DFT results

a (010)-oriented PtBa2As2 surface (space group C2/m, no. 12) (8.5 Å film) was studied in HSE06 (remark: doubtful: it includes the strain energy of another functional's geometry), where its surface energy equals 0.7 J/m².
a (11-20)-oriented CaKSbI6 surface (space group P312, no. 149) (3.9 Å film) was studied in PBEsol, where its surface energy equals 0.2 J/m².
The (100) surface of NiAl2 (space group I4/mmm) (6.0 Å film) was studied in HSE03 (remark: doubtful: it includes the strain energy of another functional's geometry), where its surface energy equals 1.6 J/m².
Within vdW-DF2, a (110)-oriented Ti2La2O7 surface (space group C2/m, no. 12) (11.6 Å film) (remark: doubtful: it includes the strain energy of another functional's geometry) is found to have a surface energy of 0.8 J/m².